Computed values

We ran r2SCAN+rVV10 on Ac<sub>10</sub>N<sub>9</sub>H [P4/m, No. 83] (rich: N) and found that its E<sub>surf</sub> (lowest-energy face and termination, N-rich limit) is 0.70 J/m2.
Experimentally, Ga2O3 (Pna21) has a smallest direct gap of 4.9 eV (ε (κ)). Experimentally, Ga2O3 (hexagonal) has a density of 6440 kg/m³. When orthorhombic kappa-Ga<sub>2</sub>O<sub>3</sub> is calculated with HSE06, the calculated E<sub>g</sub>^dir is 4.29 eV, the crystallographic density D<sub>x</sub> is 6.12 g/cm³ and the E<sub>compound</sub> − E<sub>competing</sub> phases is 21 meV/atom.
We ran r²SCAN on TiAgB [P-3m1, No. 164] and found that its formation energy per atom is -0.5 eV/atom.
We ran r²SCAN on the (01-18) surface of SrScHf2N4 [R-3m] and found that its electron work function is 1.7 eV.
We ran r²SCAN on the OsSbP(010) surface [P2<sub>1</sub>/c, No. 14] and found that its surface energy per unit area is 1.5 J/m2.
When the LiNiSn(011) surface [Pmmn, No. 59] is calculated with RPBE, the RPBE ΔE<sub>ads</sub>(*H) is -0.37 eV.
When KBaInP<sub>2</sub> [Pbcm, No. 57] is calculated with r2SCAN+rVV10, the crystallographic density D<sub>x</sub> is 3.82 g/cm³, the E<sub>compound</sub> − E<sub>competing</sub> phases is 35 meV/atom and the crystal binding energy relative to isolated atoms is 3.37 eV/atom.
We ran r²SCAN on MgRu<sub>8</sub>Zn [P2/m, No. 10] and found that its bulk modulus B<sub>0</sub> is 221 GPa.